DFT results

compound	symmetry	method	remark	enthalpy of formation [eV/atom]
Ge4SeTe3	Pm	r2SCAN+rVV10	-	-0.07
K6Na6BiSb3	Cm	PBEsol	-	-0.41
C3H3N7S3	P-1	rVV10	-	0.26
rhombohedral Ga2Ge3Se3Te3	No. 160	HSE06	doubtful: it includes the strain energy of another functional's geometry	-0.23